Simulation summary

linear response in PBEsol gives Zr2AgH2 (I4/mmm) an electron-phonon coupling λ of 0.69.